diffusion of Re in bulk bcc W was studied in GGA-PBEsol (remark: the same calculation in r2SCAN missed its lab check), where its ΔE_sub of Re relative to the most stable Re state there equals 0.00 eV and its energy of the Re–vacancy complex on W sites above the most stable Re configuration there equals 3.18 eV.